First-principles data

optB88-vdW gives rhombohedral diantimony triselenide in R3̄m an E_form of -0.28 eV/atom. Measurements on Sb2Se3 (Pnma) find a formation enthalpy of -30.5 kcal/mol, or -0.265 eV/atom (298 K, high-temperature calorimetry).
DFT-PBE predicts that bcc elemental iron has a mass density of 8.177 g/cm³, a mean distance to the closest neighbouring atom of 2.451 Å, a unit-cell parameter a of 2.831 Å and an average nearest-neighbor distance at the 8-coordinate Fe site of 2.451 Å. In experiments on it, the density is 7.8 g/cm³ (bcc) and a = 2.87 Å (α).
PET-OMat-S (machine-learned potential) predicts that Co₄NiSi₁₀ in C2/m (-1.2% uniaxial strain along [010]) has an average volume per atom of 12.8 Å³ per atom.
DFT-PBEsol predicts that PdSi₃TiZr in Amm2 has an E_form of -0.61 eV/atom.
DFT-PBEsol gives GaPtRe₂ in Pmmm an average volume per atom of 14.6 Å³ per atom.
DFT-PBEsol gives HfO₈TiZr₂ in P2 (at 6 GPa) a unit-cell parameter a of 5.525 Å, a lattice parameter b of 5.535 Å, a unit-cell parameter c of 5.778 Å, a mass density of 5.725 g/cm³, a mean distance to the closest neighbouring atom of 1.984 Å and a minimum first-shell distance around O of 1.934 Å.
DFT (LDA) predicts that Au₈S in Immm (started as Immm) (remark: doubtful: it includes the strain energy of another functional's geometry) has an E_form of 0.29 eV/atom.
DFT-PBE predicts that ordered Sn₀.₂₅Si₀.₇₅O₂ in C2 has a calculated minimum direct energy gap of 3.478 eV.
DFT-PBE gives a 2D sheet of Bi₂SeTe₂ (+2.4% biaxial strain in its plane) a conduction band minimum below the vacuum level of 4.95 eV.
DFT-PBEsol gives ordered Cd₀.₅Zn₀.₅S in P4̄m2 an effective mass of electrons of 0.14 m₀.
LDA (VWN) predicts that Ag₇In₃ in P3m1 (-2.25% biaxial strain in the (0001) plane) has a density of states N(E) averaged over approximately E_F ± 0.2 eV of 0.320 states/eV per atom.
SevenNet-0 (machine-learned potential) gives GeScSbSe4 in I-4m2 an average volume per atom of 25.6 Å³ per atom.
DFT-PBEsol gives BaO₆SrZr₂ in Cm (on the lattice of BaSrTi2O6) (remark: doubtful) a direction-averaged hole mass m_h (harmonic mean) of 0.641 m₀.
GFN1-xTB (tight binding) gives ordered In₀.₅Ga₀.₅As in P3m1 a wavenumber of the lowest-lying optical phonon at the Brillouin zone centre (negative if imaginary) of 11.74 cm-1.
PET-MAD-S 1.6+D3(BJ) (machine-learned potential) predicts that Bi₂Sb₂Se₃Te₃ in Cm (remark: without LO-TO splitting) has a maximum zone-center phonon frequency (no LO-TO splitting) of 190 cm-1.
DFT-PBE predicts that Te₈TiW in P422 (-2.4% biaxial strain in the (001) plane) has a calculated E_gap of 0.00 eV.